Simulation summary

Within PBEsol, Ga4PAs3 in Amm2 is found to have a hole mass (harmonic mean over directions) of 0.105 m_e, a shear modulus (Hill average) of 45.57 GPa, a Young's modulus (Hill average) of 113.2 GPa, a Poisson's ratio (Hill average) of 0.242 and a Vickers hardness (empirical estimate) of 6.881 GPa.
yttrium orthoniobate in #4 (under biaxial strain of -3% in the (001) plane) was studied in PBEsol, where its hole mass (harmonic mean over directions) equals 1.696 m_e, its energy relative to the unstrained cell equals 23.00 meV/atom and its mean in-plane stress, positive in tension equals -10.31 GPa.